DFT results

When polar orthorhombic Hf₀.₅Zr₀.₅O₂ (space group 29) with cation-site Sb at 18.8% and compensating O vacancies on 4.69% of the O sublattice (zero stress, single Hf₁₃Zr₁₃Sb₆O₆₁ SQS, single domain, axis 1 ∥ long axis, axis 3 ∥ P (fluorite reference)) is calculated with HSE (remark: not checked against measurements), the effective thin-film piezoelectric constant d33,f, clamped in plane, along c is -5.81 pm/V.

We ran GGA-PBEsol on polar orthorhombic (Pca21) ZrO2 with Ba on 3.12% of the cation sites and compensating vacancies on 1.56% of the O sites ((001) film at 0% biaxial strain, one quasi-random Zr31BaO63 cell, single domain, axis 1 the long one and 3 along the polarization as counted from fluorite) (remark: not checked against measurements) and found that its piezoelectric strain coefficient d33,f of a clamped thin film, normal to the film plane is -4.48 pm/V.

We ran r²SCAN on polar orthorhombic Hf₀.₅Zr₀.₅O₂ (space group 29) with cation-site Sc at 6.25% and compensating O vacancies on 1.56% of the O sublattice ((001) thin film under +2% epitaxial strain, equal biaxial, one Hf₁₅Zr₁₅Sc₂O₆₃ SQS supercell, single-domain, Cartesian 1 along the longest lattice vector of the polar cell, 3 along +P with fluorite as the zero of polarization) (remark: not checked against measurements) and found that its piezoelectric strain coefficient d33,f of a clamped thin film, normal to the film plane is -5.28 pm/V.

We ran GGA-PBEsol on polar orthorhombic Hf₀.₅Zr₀.₅O₂ (space group 29) with cation-site La at 6.25% and compensating O vacancies on 1.56% of the O sublattice ((001) thin film under -1% epitaxial strain, equal biaxial, one Hf₁₅Zr₁₅La₂O₆₃ SQS supercell, single-domain, Cartesian 1 along the longest lattice vector of the polar cell, 3 along +P with fluorite as the zero of polarization) (remark: not checked against measurements) and found that its piezoelectric strain coefficient d33,f of a clamped thin film, normal to the film plane is -3.41 pm/V.